PET-MAD-S 1.6 (machine-learned potential) run on Nb4AuSiC2 in P-6m2, no. 187 finished: incompressibility = 193 GPa